Relaxed structures from a DFT study of an adlayer of HfCp on Hf/N-terminated HfN(100)

They can include metastable forms and reference structures, such as a clean host or a free molecule. Learned potentials proposed many of the starting structures, and made any amorphous part.

A slab (C5H5Hf61N60, net moment 1.5 μB), relaxed in rev-vdW-DF2 with the first 60 atoms held:
131
Lattice="13.205 0 0 -6.2141 11.6514 0 0 0 27.5" pbc="T T F"
N 0.01 0 6
Hf 8.166 0.388 6
N 3.117 0.777 6
Hf 11.273 1.165 6
N 6.224 1.554 6
Hf 1.175 1.942 6
N 9.331 2.33 6
Hf 4.282 2.719 6
N -0.767 3.107 6
Hf 7.389 3.495 6
N 2.34 3.884 6
Hf 10.496 4.272 6
N 5.447 4.661 6
Hf 0.398 5.049 6
N 8.554 5.437 6
Hf 3.505 5.826 6
N -1.544 6.214 6
Hf 6.613 6.603 6
N 1.563 6.991 6
Hf -3.485 7.379 6
N 4.671 7.768 6
Hf -0.378 8.156 6
N 7.778 8.544 6
Hf 2.729 8.933 6
N -2.32 9.321 6
Hf 5.836 9.71 6
N 0.787 10.098 6
Hf -4.262 10.486 6
N 3.894 10.875 6
Hf -1.155 11.263 6
Hf 0.01 0 8.265
N 8.166 0.388 8.265
Hf 3.117 0.777 8.265
N 11.273 1.165 8.265
Hf 6.224 1.554 8.265
N 1.175 1.942 8.265
Hf 9.331 2.33 8.265
N 4.282 2.719 8.265
Hf -0.767 3.107 8.265
N 7.389 3.495 8.265
Hf 2.34 3.884 8.265
N 10.496 4.272 8.265
Hf 5.447 4.661 8.265
N 0.398 5.049 8.265
Hf 8.554 5.437 8.265
N 3.505 5.826 8.265
Hf -1.544 6.214 8.265
N 6.613 6.603 8.265
Hf 1.563 6.991 8.265
N -3.485 7.379 8.265
Hf 4.671 7.768 8.265
N -0.378 8.156 8.265
Hf 7.778 8.544 8.265
N 2.729 8.933 8.265
Hf -2.32 9.321 8.265
N 5.836 9.71 8.265
Hf 0.787 10.098 8.265
N -4.262 10.486 8.265
Hf 3.894 10.875 8.265
N -1.155 11.263 8.265
Hf 8.182 0.393 10.526
Hf 1.159 1.937 10.526
Hf 4.286 2.722 10.526
Hf 7.397 3.491 10.534
Hf 10.499 4.256 10.526
Hf 0.394 5.041 10.532
Hf 3.503 5.827 10.528
Hf 6.612 6.597 10.526
Hf -3.485 7.384 10.525
Hf -0.376 8.154 10.528
Hf 2.733 8.941 10.532
Hf 5.833 9.726 10.526
Hf -4.27 10.491 10.534
Hf -1.159 11.26 10.526
N 0.006 0.002 10.586
N 3.115 0.781 10.566
Hf 11.273 1.165 10.62
N 6.227 1.55 10.566
N 9.335 2.328 10.586
N -0.77 3.102 10.587
N 2.339 3.879 10.566
N 5.448 4.66 10.563
N 8.559 5.437 10.566
N -1.547 6.21 10.566
N 1.564 6.991 10.568
N 4.674 7.771 10.566
N 7.773 8.545 10.566
N -2.321 9.321 10.563
N 0.788 10.103 10.566
N 3.897 10.88 10.588
Hf 3.129 0.78 12.714
Hf 6.212 1.55 12.714
Hf 2.356 3.887 12.715
Hf 5.449 4.66 12.716
Hf 8.552 5.449 12.714
Hf -1.548 6.23 12.715
Hf 1.564 6.991 12.717
Hf 4.675 7.752 12.715
Hf 7.78 8.532 12.714
Hf -2.322 9.322 12.716
Hf 0.771 10.094 12.715
N 8.121 0.377 12.796
N 11.273 1.165 12.801
N 1.22 1.954 12.796
Hf 9.284 2.358 12.809
Hf -0.74 3.151 12.808
N 10.486 4.317 12.796
N 5.846 9.665 12.796
Hf 3.867 10.83 12.809
Hf -6.157 11.623 12.809
N 4.28 2.721 12.858
N 7.38 3.501 12.877
N 0.403 5.057 12.871
N 3.505 5.826 12.854
N 6.61 6.603 12.858
N -3.482 7.378 12.858
N -0.378 8.156 12.854
N 2.724 8.925 12.871
N -4.253 10.48 12.877
N -1.153 11.261 12.858
Hf 11.273 1.168 14.925
H 0.324 0.769 17.143
C 12.459 0.962 17.136
C 10.428 2.044 17.117
C 11.838 2.243 17.105
H 9.67 2.824 17.118
H -0.855 3.202 17.107
H 9.208 0.165 17.164
C 10.184 0.644 17.155
H 5.371 10.554 17.18
C 5.222 11.631 17.167

A slab (C5H5Hf61N60, net moment 1.1 μB), relaxed in rev-vdW-DF2 with the first 60 atoms held:
131
Lattice="13.205 0 0 -6.2141 11.6514 0 0 0 27.5" pbc="T T F"
N 0.01 0 6
Hf 8.166 0.388 6
N 3.117 0.777 6
Hf 11.273 1.165 6
N 6.224 1.554 6
Hf 1.175 1.942 6
N 9.331 2.33 6
Hf 4.282 2.719 6
N -0.767 3.107 6
Hf 7.389 3.495 6
N 2.34 3.884 6
Hf 10.496 4.272 6
N 5.447 4.661 6
Hf 0.398 5.049 6
N 8.554 5.437 6
Hf 3.505 5.826 6
N -1.544 6.214 6
Hf 6.613 6.603 6
N 1.563 6.991 6
Hf -3.485 7.379 6
N 4.671 7.768 6
Hf -0.378 8.156 6
N 7.778 8.544 6
Hf 2.729 8.933 6
N -2.32 9.321 6
Hf 5.836 9.71 6
N 0.787 10.098 6
Hf -4.262 10.486 6
N 3.894 10.875 6
Hf -1.155 11.263 6
Hf 0.01 0 8.265
N 8.166 0.388 8.265
Hf 3.117 0.777 8.265
N 11.273 1.165 8.265
Hf 6.224 1.554 8.265
N 1.175 1.942 8.265
Hf 9.331 2.33 8.265
N 4.282 2.719 8.265
Hf -0.767 3.107 8.265
N 7.389 3.495 8.265
Hf 2.34 3.884 8.265
N 10.496 4.272 8.265
Hf 5.447 4.661 8.265
N 0.398 5.049 8.265
Hf 8.554 5.437 8.265
N 3.505 5.826 8.265
Hf -1.544 6.214 8.265
N 6.613 6.603 8.265
Hf 1.563 6.991 8.265
N -3.485 7.379 8.265
Hf 4.671 7.768 8.265
N -0.378 8.156 8.265
Hf 7.778 8.544 8.265
N 2.729 8.933 8.265
Hf -2.32 9.321 8.265
N 5.836 9.71 8.265
Hf 0.787 10.098 8.265
N -4.262 10.486 8.265
Hf 3.894 10.875 8.265
N -1.155 11.263 8.265
Hf 8.163 0.386 10.527
Hf 11.272 1.159 10.525
Hf 1.175 1.946 10.526
Hf 4.282 2.715 10.527
Hf 7.396 3.506 10.535
Hf 10.493 4.291 10.529
Hf 0.389 5.052 10.535
Hf 3.501 5.822 10.525
Hf 6.63 6.609 10.529
Hf -0.394 8.15 10.523
Hf 2.732 8.935 10.526
Hf 5.843 9.703 10.535
Hf -4.26 10.47 10.523
Hf -1.161 11.254 10.527
N 3.113 0.77 10.566
N 6.226 1.556 10.572
N 9.334 2.334 10.568
N -0.773 3.107 10.569
N 2.338 3.883 10.562
N 5.449 4.665 10.568
N 8.557 5.443 10.577
N -1.546 6.216 10.586
N 1.56 6.993 10.566
Hf -3.487 7.377 10.623
N 4.674 7.762 10.569
N 7.781 8.543 10.587
N -2.323 9.317 10.59
N 0.783 10.091 10.566
N 3.894 10.873 10.562
N -6.2 11.649 10.566
Hf 0.006 0.012 12.714
Hf 3.111 0.79 12.714
Hf 6.221 1.548 12.716
Hf 9.337 2.31 12.711
Hf -0.763 3.093 12.716
Hf 2.337 3.882 12.715
Hf 5.426 4.656 12.711
Hf 1.576 6.993 12.714
Hf 4.657 7.764 12.716
Hf 0.801 10.099 12.714
Hf 3.894 10.871 12.715
N 7.376 3.474 12.844
N 10.504 4.228 12.806
Hf 8.536 5.407 12.819
Hf -1.495 6.187 12.82
N 6.57 6.589 12.806
N -3.475 7.397 12.775
N -0.339 8.163 12.793
Hf 7.731 8.574 12.82
Hf -2.299 9.356 12.817
N -4.274 10.524 12.793
N 8.164 0.387 12.854
N 11.27 1.164 12.857
N 1.177 1.939 12.861
N 4.282 2.716 12.854
N 0.41 5.042 12.878
N 3.506 5.822 12.857
N 2.725 8.933 12.861
N 5.824 9.717 12.879
N -1.152 11.268 12.858
Hf -3.531 7.299 14.896
H 7.989 4.531 15.096
C 8.483 5.328 15.67
H 10.53 4.469 16.045
H 6.79 6.753 16.09
C 9.783 5.224 16.275
C 7.807 6.432 16.297
C -3.297 6.268 17.223
C 8.695 7.009 17.237
H -2.416 6.477 17.826
H 8.489 7.88 17.855

A slab (C10H10Hf62N60), relaxed in rev-vdW-DF2 with the first 60 atoms held:
142
Lattice="13.205 0 0 -6.2141 11.6514 0 0 0 27.5" pbc="T T F"
N 0.01 0 6
Hf 8.166 0.388 6
N 3.117 0.777 6
Hf 11.273 1.165 6
N 6.224 1.554 6
Hf 1.175 1.942 6
N 9.331 2.33 6
Hf 4.282 2.719 6
N -0.767 3.107 6
Hf 7.389 3.495 6
N 2.34 3.884 6
Hf 10.496 4.272 6
N 5.447 4.661 6
Hf 0.398 5.049 6
N 8.554 5.437 6
Hf 3.505 5.826 6
N -1.544 6.214 6
Hf 6.613 6.603 6
N 1.563 6.991 6
Hf -3.485 7.379 6
N 4.671 7.768 6
Hf -0.378 8.156 6
N 7.778 8.544 6
Hf 2.729 8.933 6
N -2.32 9.321 6
Hf 5.836 9.71 6
N 0.787 10.098 6
Hf -4.262 10.486 6
N 3.894 10.875 6
Hf -1.155 11.263 6
Hf 0.01 0 8.265
N 8.166 0.388 8.265
Hf 3.117 0.777 8.265
N 11.273 1.165 8.265
Hf 6.224 1.554 8.265
N 1.175 1.942 8.265
Hf 9.331 2.33 8.265
N 4.282 2.719 8.265
Hf -0.767 3.107 8.265
N 7.389 3.495 8.265
Hf 2.34 3.884 8.265
N 10.496 4.272 8.265
Hf 5.447 4.661 8.265
N 0.398 5.049 8.265
Hf 8.554 5.437 8.265
N 3.505 5.826 8.265
Hf -1.544 6.214 8.265
N 6.613 6.603 8.265
Hf 1.563 6.991 8.265
N -3.485 7.379 8.265
Hf 4.671 7.768 8.265
N -0.378 8.156 8.265
Hf 7.778 8.544 8.265
N 2.729 8.933 8.265
Hf -2.32 9.321 8.265
N 5.836 9.71 8.265
Hf 0.787 10.098 8.265
N -4.262 10.486 8.265
Hf 3.894 10.875 8.265
N -1.155 11.263 8.265
Hf 8.152 0.387 10.531
Hf 11.273 1.166 10.517
Hf 1.19 1.944 10.525
Hf 7.377 3.49 10.527
Hf 10.503 4.281 10.519
Hf 0.406 5.042 10.531
Hf 3.51 5.808 10.521
Hf 6.612 6.589 10.526
Hf -3.482 7.394 10.534
Hf -0.383 8.176 10.529
Hf 2.713 8.947 10.539
Hf 5.832 9.7 10.517
Hf -4.25 10.491 10.522
N 3.118 0.774 10.567
N 6.224 1.552 10.566
N 9.331 2.333 10.56
Hf 4.283 2.707 10.612
N -0.764 3.104 10.564
N 2.345 3.875 10.588
N 5.444 4.65 10.591
N 8.558 5.437 10.566
N -1.537 6.224 10.567
N 1.564 6.992 10.567
N 4.661 7.762 10.57
N 7.775 8.543 10.565
N -2.318 9.332 10.592
N 0.782 10.105 10.57
N 3.893 10.877 10.559
Hf -1.154 11.267 10.626
N -6.204 11.65 10.559
Hf 9.369 2.345 12.706
Hf -0.774 3.105 12.711
Hf 8.571 5.441 12.714
Hf -1.539 6.203 12.716
Hf 1.56 6.989 12.707
Hf 4.666 7.776 12.715
Hf 7.76 8.54 12.714
Hf 3.906 10.882 12.703
Hf 6.967 11.639 12.704
N 8.222 0.405 12.825
Hf 3.016 0.744 12.844
Hf 6.332 1.594 12.833
N 1.114 1.925 12.805
N 4.279 2.705 12.783
N 7.451 3.519 12.811
Hf 2.303 3.913 12.798
Hf 5.464 4.698 12.803
N 3.498 5.858 12.809
N -0.376 8.136 12.819
N 2.749 8.922 12.85
Hf -2.356 9.279 12.813
Hf 0.824 10.084 12.805
N -4.324 10.465 12.804
N -1.16 11.272 12.795
N 11.277 1.167 12.854
N 10.5 4.282 12.855
N 0.392 5.052 12.878
N 6.611 6.602 12.867
N -3.491 7.378 12.871
N 5.832 9.7 12.851
Hf 4.281 2.669 14.929
Hf -1.151 11.356 14.917
H 1.663 9.573 14.971
C 0.828 9.995 15.553
H -0.606 8.269 15.683
C -0.291 9.244 16.045
H 7.908 0.306 16.244
H 2.989 5.262 16.299
C 0.921 11.199 16.335
C 3.505 4.366 16.639
H 5.658 4.992 16.617
C 4.912 4.22 16.789
H 1.829 2.925 16.982
C 2.895 3.14 17.002
C -0.894 9.994 17.082
C 5.169 2.902 17.263
C -0.136 11.183 17.273
C 3.916 2.232 17.393
H 6.147 2.499 17.509
H -1.78 9.704 17.643
H 3.75 1.23 17.776
H 5.876 0.299 18.015

A slab (C10H10Hf62N60), relaxed in rev-vdW-DF2 with the first 60 atoms held:
142
Lattice="13.205 0 0 -6.2141 11.6514 0 0 0 27.5" pbc="T T F"
N 0.01 0 6
Hf 8.166 0.388 6
N 3.117 0.777 6
Hf 11.273 1.165 6
N 6.224 1.554 6
Hf 1.175 1.942 6
N 9.331 2.33 6
Hf 4.282 2.719 6
N -0.767 3.107 6
Hf 7.389 3.495 6
N 2.34 3.884 6
Hf 10.496 4.272 6
N 5.447 4.661 6
Hf 0.398 5.049 6
N 8.554 5.437 6
Hf 3.505 5.826 6
N -1.544 6.214 6
Hf 6.613 6.603 6
N 1.563 6.991 6
Hf -3.485 7.379 6
N 4.671 7.768 6
Hf -0.378 8.156 6
N 7.778 8.544 6
Hf 2.729 8.933 6
N -2.32 9.321 6
Hf 5.836 9.71 6
N 0.787 10.098 6
Hf -4.262 10.486 6
N 3.894 10.875 6
Hf -1.155 11.263 6
Hf 0.01 0 8.265
N 8.166 0.388 8.265
Hf 3.117 0.777 8.265
N 11.273 1.165 8.265
Hf 6.224 1.554 8.265
N 1.175 1.942 8.265
Hf 9.331 2.33 8.265
N 4.282 2.719 8.265
Hf -0.767 3.107 8.265
N 7.389 3.495 8.265
Hf 2.34 3.884 8.265
N 10.496 4.272 8.265
Hf 5.447 4.661 8.265
N 0.398 5.049 8.265
Hf 8.554 5.437 8.265
N 3.505 5.826 8.265
Hf -1.544 6.214 8.265
N 6.613 6.603 8.265
Hf 1.563 6.991 8.265
N -3.485 7.379 8.265
Hf 4.671 7.768 8.265
N -0.378 8.156 8.265
Hf 7.778 8.544 8.265
N 2.729 8.933 8.265
Hf -2.32 9.321 8.265
N 5.836 9.71 8.265
Hf 0.787 10.098 8.265
N -4.262 10.486 8.265
Hf 3.894 10.875 8.265
N -1.155 11.263 8.265
Hf 8.166 0.389 10.517
Hf 11.277 1.174 10.519
Hf 1.185 1.955 10.528
Hf 4.282 2.734 10.523
Hf 7.385 3.508 10.521
Hf 10.482 4.278 10.531
Hf 0.412 5.055 10.523
Hf -3.506 7.373 10.529
Hf -0.368 8.151 10.53
Hf 2.732 8.921 10.525
Hf 5.836 9.695 10.532
Hf -4.278 10.472 10.54
Hf -1.157 11.255 10.517
N 0.009 0.004 10.566
N 3.117 0.771 10.572
N 6.223 1.554 10.56
N 9.327 2.331 10.559
N -0.764 3.117 10.564
N 2.35 3.894 10.588
N 5.451 4.662 10.567
N 8.544 5.437 10.592
Hf 3.516 5.828 10.613
N -1.547 6.214 10.574
Hf 6.609 6.603 10.626
N 1.572 6.99 10.589
N 4.669 7.768 10.565
N 7.772 8.538 10.572
N -2.325 9.313 10.566
N 0.789 10.097 10.559
N 3.897 10.876 10.559
Hf 0.003 0.02 12.71
Hf 3.123 0.765 12.715
Hf 6.233 1.518 12.704
Hf 9.333 2.319 12.709
Hf -0.782 3.108 12.714
Hf -1.544 6.213 12.717
Hf -2.307 9.319 12.71
Hf 0.786 10.107 12.708
Hf 3.885 10.914 12.705
N 4.295 2.658 12.808
N 7.407 3.433 12.802
Hf 2.308 3.849 12.797
Hf 5.481 4.56 12.845
N 0.366 5.04 12.813
Hf 8.595 5.399 12.813
N 3.518 5.824 12.783
N 6.602 6.595 12.791
Hf 1.523 7.009 12.801
N -3.466 7.386 12.818
Hf 4.627 7.877 12.833
Hf 7.791 8.579 12.809
N 2.708 8.997 12.809
N 5.823 9.766 12.826
N -4.255 10.502 12.843
N -1.163 11.257 12.849
N 8.165 0.388 12.857
N 11.279 1.173 12.852
N 1.174 1.941 12.868
N 10.502 4.264 12.878
N -0.385 8.161 12.878
Hf 3.55 5.844 14.928
Hf 6.524 6.608 14.916
H -4.924 9.426 14.992
C 7.868 8.584 15.572
H -3.598 7.164 15.691
C 8.63 7.469 16.056
H 0.851 4.728 16.248
H 5.898 9.428 16.27
C 6.663 8.661 16.353
H 1.25 7.385 16.52
C 1.761 5.204 16.608
C 1.977 6.604 16.729
H 3.101 3.463 17.027
C 2.944 4.54 17.015
C 7.884 6.851 17.086
C 3.295 6.804 17.23
C 6.687 7.595 17.282
C 3.894 5.521 17.409
H 3.741 7.766 17.466
H 8.18 5.961 17.639
H 4.878 5.313 17.819
H 5.923 7.379 18.023

A slab (C10H10Hf62N60), relaxed in rev-vdW-DF2 with the first 60 atoms held:
142
Lattice="13.205 0 0 -6.2141 11.6514 0 0 0 27.5" pbc="T T F"
N 0.01 0 6
Hf 8.166 0.388 6
N 3.117 0.777 6
Hf 11.273 1.165 6
N 6.224 1.554 6
Hf 1.175 1.942 6
N 9.331 2.33 6
Hf 4.282 2.719 6
N -0.767 3.107 6
Hf 7.389 3.495 6
N 2.34 3.884 6
Hf 10.496 4.272 6
N 5.447 4.661 6
Hf 0.398 5.049 6
N 8.554 5.437 6
Hf 3.505 5.826 6
N -1.544 6.214 6
Hf 6.613 6.603 6
N 1.563 6.991 6
Hf -3.485 7.379 6
N 4.671 7.768 6
Hf -0.378 8.156 6
N 7.778 8.544 6
Hf 2.729 8.933 6
N -2.32 9.321 6
Hf 5.836 9.71 6
N 0.787 10.098 6
Hf -4.262 10.486 6
N 3.894 10.875 6
Hf -1.155 11.263 6
Hf 0.01 0 8.265
N 8.166 0.388 8.265
Hf 3.117 0.777 8.265
N 11.273 1.165 8.265
Hf 6.224 1.554 8.265
N 1.175 1.942 8.265
Hf 9.331 2.33 8.265
N 4.282 2.719 8.265
Hf -0.767 3.107 8.265
N 7.389 3.495 8.265
Hf 2.34 3.884 8.265
N 10.496 4.272 8.265
Hf 5.447 4.661 8.265
N 0.398 5.049 8.265
Hf 8.554 5.437 8.265
N 3.505 5.826 8.265
Hf -1.544 6.214 8.265
N 6.613 6.603 8.265
Hf 1.563 6.991 8.265
N -3.485 7.379 8.265
Hf 4.671 7.768 8.265
N -0.378 8.156 8.265
Hf 7.778 8.544 8.265
N 2.729 8.933 8.265
Hf -2.32 9.321 8.265
N 5.836 9.71 8.265
Hf 0.787 10.098 8.265
N -4.262 10.486 8.265
Hf 3.894 10.875 8.265
N -1.155 11.263 8.265
Hf 8.164 0.388 10.517
Hf 11.277 1.171 10.516
Hf 1.191 1.954 10.534
Hf 4.281 2.732 10.531
Hf 7.387 3.508 10.53
Hf 10.48 4.28 10.537
Hf 0.419 5.054 10.527
Hf -3.503 7.373 10.528
Hf -0.367 8.151 10.532
Hf 2.732 8.919 10.521
Hf 5.837 9.696 10.519
Hf -4.273 10.473 10.531
Hf -1.159 11.254 10.52
N 0.011 0.005 10.57
N 3.119 0.772 10.565
N 6.221 1.553 10.561
N 9.33 2.33 10.558
N -0.765 3.116 10.571
N 2.346 3.889 10.575
N 5.449 4.662 10.559
N 8.548 5.438 10.575
Hf 3.51 5.827 10.617
N -1.542 6.212 10.571
Hf 6.608 6.601 10.618
N 1.573 6.991 10.592
N 4.67 7.766 10.566
N 7.768 8.535 10.59
N -2.325 9.311 10.566
N 0.791 10.096 10.562
N 3.895 10.873 10.56
Hf 0.005 0.012 12.715
Hf 3.124 0.757 12.71
Hf 6.232 1.513 12.708
Hf 9.331 2.317 12.703
Hf -0.777 3.108 12.71
Hf -1.543 6.218 12.712
Hf -2.307 9.322 12.716
Hf 0.784 10.108 12.713
Hf 3.886 10.909 12.704
N 11.28 1.171 12.849
N 1.168 1.929 12.841
N 4.291 2.662 12.826
N 7.407 3.438 12.825
Hf 2.329 3.854 12.814
Hf 5.479 4.547 12.819
N 0.376 5.043 12.819
Hf 8.58 5.414 12.812
N 3.516 5.838 12.78
N 6.6 6.609 12.78
Hf 1.52 7.023 12.811
N -3.463 7.387 12.82
Hf 4.645 7.866 12.849
Hf 7.805 8.592 12.807
N 2.713 8.992 12.801
N 5.824 9.77 12.803
N 8.168 0.385 12.857
N 10.514 4.26 12.851
N -0.384 8.164 12.878
N -4.262 10.492 12.869
N -1.161 11.254 12.856
Hf 3.587 5.81 14.916
Hf 6.549 6.554 14.914
H 1.873 2.982 15.015
H 9.365 4.823 15.03
C 2.302 3.818 15.59
C 8.618 5.397 15.601
H -3.659 7.442 15.717
H 0.55 5.213 15.804
C 1.544 4.915 16.125
C 8.802 6.737 16.08
H 4.306 2.987 16.2
C 3.537 3.745 16.325
H 7.22 3.772 16.299
C 7.56 4.801 16.375
C 2.324 5.53 17.13
C 7.843 6.973 17.09
C 3.541 4.804 17.264
C 7.091 5.78 17.285
H 7.701 7.909 17.626
H 2.043 6.411 17.702
H 4.326 5.019 17.982
H 6.307 5.647 18.023

A slab (C10H10Hf62N60), relaxed in rev-vdW-DF2 with the first 60 atoms held:
142
Lattice="13.205 0 0 -6.2141 11.6514 0 0 0 27.5" pbc="T T F"
N 0.01 0 6
Hf 8.166 0.388 6
N 3.117 0.777 6
Hf 11.273 1.165 6
N 6.224 1.554 6
Hf 1.175 1.942 6
N 9.331 2.33 6
Hf 4.282 2.719 6
N -0.767 3.107 6
Hf 7.389 3.495 6
N 2.34 3.884 6
Hf 10.496 4.272 6
N 5.447 4.661 6
Hf 0.398 5.049 6
N 8.554 5.437 6
Hf 3.505 5.826 6
N -1.544 6.214 6
Hf 6.613 6.603 6
N 1.563 6.991 6
Hf -3.485 7.379 6
N 4.671 7.768 6
Hf -0.378 8.156 6
N 7.778 8.544 6
Hf 2.729 8.933 6
N -2.32 9.321 6
Hf 5.836 9.71 6
N 0.787 10.098 6
Hf -4.262 10.486 6
N 3.894 10.875 6
Hf -1.155 11.263 6
Hf 0.01 0 8.265
N 8.166 0.388 8.265
Hf 3.117 0.777 8.265
N 11.273 1.165 8.265
Hf 6.224 1.554 8.265
N 1.175 1.942 8.265
Hf 9.331 2.33 8.265
N 4.282 2.719 8.265
Hf -0.767 3.107 8.265
N 7.389 3.495 8.265
Hf 2.34 3.884 8.265
N 10.496 4.272 8.265
Hf 5.447 4.661 8.265
N 0.398 5.049 8.265
Hf 8.554 5.437 8.265
N 3.505 5.826 8.265
Hf -1.544 6.214 8.265
N 6.613 6.603 8.265
Hf 1.563 6.991 8.265
N -3.485 7.379 8.265
Hf 4.671 7.768 8.265
N -0.378 8.156 8.265
Hf 7.778 8.544 8.265
N 2.729 8.933 8.265
Hf -2.32 9.321 8.265
N 5.836 9.71 8.265
Hf 0.787 10.098 8.265
N -4.262 10.486 8.265
Hf 3.894 10.875 8.265
N -1.155 11.263 8.265
Hf 8.178 0.378 10.54
Hf 11.277 1.147 10.528
Hf 1.173 1.927 10.529
Hf 4.285 2.733 10.53
Hf 7.385 3.514 10.528
Hf 10.485 4.282 10.54
Hf 0.393 5.04 10.519
Hf 3.516 5.828 10.522
Hf -3.499 7.377 10.528
Hf -0.378 8.156 10.517
Hf 2.742 8.935 10.528
Hf -4.273 10.484 10.522
Hf -1.15 11.273 10.519
N 3.121 0.779 10.563
N 6.231 1.562 10.571
N 9.331 2.33 10.566
N -0.774 3.099 10.571
N 2.336 3.882 10.563
N 5.45 4.671 10.593
N 8.55 5.444 10.577
N -1.545 6.217 10.562
Hf 6.613 6.608 10.615
N 1.565 6.989 10.56
N 4.672 7.766 10.562
N 7.776 8.546 10.562
N -2.321 9.323 10.559
Hf 5.835 9.704 10.615
N 0.788 10.095 10.562
N 3.899 10.868 10.577
N -6.207 11.641 10.593
Hf 3.133 0.78 12.714
Hf 6.226 1.545 12.719
Hf 9.331 2.33 12.704
Hf -0.769 3.116 12.719
Hf 2.324 3.88 12.714
Hf -1.532 6.22 12.706
Hf 1.528 6.976 12.705
Hf -2.285 9.336 12.705
Hf 0.775 10.092 12.706
Hf 0.039 0.041 12.812
N 11.269 1.186 12.822
N 7.393 3.474 12.822
Hf 5.419 4.62 12.812
Hf 8.587 5.422 12.805
N 3.444 5.801 12.806
N 6.612 6.615 12.78
N -3.434 7.395 12.818
Hf 4.568 7.723 12.826
Hf 7.88 8.59 12.826
N 2.677 8.917 12.818
N 5.836 9.697 12.78
N -4.2 10.511 12.806
Hf 3.861 10.89 12.805
N 8.151 0.395 12.857
N 1.178 1.942 12.867
N 4.279 2.718 12.868
N 10.512 4.266 12.857
N 0.394 5.039 12.856
N -0.378 8.156 12.855
N -1.151 11.273 12.856
Hf 6.606 6.705 14.918
Hf 5.843 9.607 14.919
H 9.4 4.923 15.039
H 3.042 11.379 15.038
C 8.591 5.399 15.615
C 3.854 10.908 15.614
H 11.51 0.961 15.901
H 7.143 3.701 15.908
H -3.73 7.405 16.121
H 2.978 8.9 16.128
C 7.47 4.701 16.18
C 4.973 11.612 16.177
C 8.706 6.657 16.294
C 3.744 9.652 16.297
C 6.894 5.538 17.166
C 7.656 6.74 17.24
C 4.796 9.575 17.242
C 5.554 10.78 17.164
H 6.013 5.303 17.76
H 6.435 11.019 17.756
H 7.47 7.576 17.909
H 4.986 8.741 17.913
